Simulation summary

formula; system; theory; remark; ¹⁷O QCC (C_Q) [MHz]
reduced-density amorphous InGaZnO₄ (ρ = 5.53 g cm⁻³); O atom (bonded to 1 In and 2 Ga at 1.87 to 2.07 Å), quenched structure 5, no defects; LAK on r2SCAN geometries; "such values missed their lab check; a learned potential made the glass"; 4.84